Computed values

compound, symmetry, method, average distance between Ca and its 6 nearest neighbours [angstrom]
monoclinic tricalcium tungstate, P21/c, r2SCAN, 2.402